First-principles data

According to HISS, ZnSn4Te5 (space group No. 79) has an average volume per atom of 31.1 Å3/atom.